Calculated properties

densified glassy SiO2, one NO molecule, permeation bottleneck of one glass cell, within a ring comprising 8 silicon and 8 oxygen atoms, nearest atom of the undisturbed matrix 1.93 Å from the centre, shortest contact 2.39 Å, O to O by r²SCAN+rVV10 (remark: not checked against measurements; the glass is a bond-switching model; the search can miss sites where the gas takes an electron or reacts) => permeation barrier (highest point on the lowest-barrier path through the glass, relative to the free gas) 0.90 eV, diffusion activation energy ED (maximum along the most favourable pathway through the glass, measured from the most stable site) 1.27 eV, zero-point energy correction to the permeation barrier 0.06 eV